Calculated properties

1. Y5Ir3 (space group Cc), neutral Ir vacancy (10-fold site), 32-atom cell: HSE density of states within about 0.4 eV of the Fermi energy 0.597 states/eV per atom